{"compound": "a free-standing (001) film of 4 cation layers cut from α-PbO2-type (Pbcn) GeO2", "system": "indexed on a 4.3 × 5.3 × 4.8 Å cell, bare", "method": "r2SCAN+rVV10", "remark": "not checked against measurements", "CN_eff (cation layer 1 from the surface, two-face average)": 4.8}